Computed values

CaGaAlSi (P-3m1, #164); GGA-PBEsol; E_form -0.37 eV atom⁻¹
Ba3W2O9 (R-3c); r2SCAN meta-GGA; E_form -2.92 eV atom⁻¹
Ni3BeB (Im-3, #204); r2SCAN meta-GGA; E_form -0.07 eV atom⁻¹
KTa2W2N5 (P-6m2, #187); r2SCAN meta-GGA; E_form -0.87 eV atom⁻¹
Sc2HfNi4Ge2Si2 (Immm, #71); r2SCAN meta-GGA; E_form -0.83 eV atom⁻¹
TaNbO5 (Cc, #9); r2SCAN+rVV10; E_form -3.03 eV atom⁻¹
Bi14Mo5O36 (C2, #5); HSE06 hybrid DFT; E_form -1.48 eV atom⁻¹
Ba3Bi4O9 (R3, #146); r2SCAN+U; E_form -1.99 eV atom⁻¹